First-principles data

formula; space group; case; theory; result
MoWFe2Pt4; P4/mmm; 1 + 1 superlattice; mBEEF; net spin moment 0.9 μ_B/atom
CdAgNaS2; P3m1; -; GGA-PBEsol; K_0 38 GPa